Crystal & Space group & System & Functional & Remark & Result \\
\hline
CoS2O6F2 & P-3 & neutral F vacancy, 33-atom cell & CAM-B3LYP & doubtful & calculated largest gap near EF 5.856 eV \\
Ag2ClBr & I-42d & - & PBEsol & - & enthalpy of formation -0.38 eV per atom \\
NiBiTe & P3m1 & - & SevenNet-l3i5 (machine-learned potential) & - & mean atomic volume 24.4 Å³/atom \\
SnAg4Sr2Ge3 & No. 115 & neutral antisite germanium on the silver sublattice (Ge_Ag) (site 3 of 3), vs. pure elements, 30 atoms/cell & HSE06 & doubtful: it includes the strain energy of another functional's geometry & E_f 0.03 eV \\
La4MgCaSe2S4 & No. 6 & - & MS-PBEl & - & mean atomic volume 25.1 Å³/atom \\
Zn2SrP2 & No. 139 & - & SevenNet-0 (machine-learned potential) & - & C44 3.09 GPa; Voigt-Reuss-Hill Poisson ratio ν_VRH 0.409 \\
Al4Ni2CoIr & No. 107 & neutral antisite aluminum on the iridium sublattice (Al_Ir), vs. pure elements, 32 atoms/cell & BLYP & doubtful: it includes the strain energy of another functional's geometry & E_f 2.45 eV \\
Zn3Ir3Mg2 & No. 38 & - & HSE06 & - & calculated bandgap energy 0.00 eV \\
Ba2PtAl & R3m & (11-20) surface, 4.4 Å film & HSEsol & - & electron work function 2.46 eV \\
Al3CuAg & No. 107 & neutral antisite copper on the silver sublattice (Cu_Ag), 45-site supercell & LDA & doubtful & DOS near EF (about ±0.4 eV) 0.327 states/eV per atom \\
Nb3B2 & No. 127 & indium replacing niobium (In_Nb) (6-fold site), 1 out of 18 & r2SCAN+SOC & - & DOS near EF (about ±0.4 eV) 0.338 states/eV per atom \\
Cd3S2Te(11-20) surface & No. 156 & 6.4-Å-thick slab & r2SCAN & - & electron affinity χ 3.87 eV \\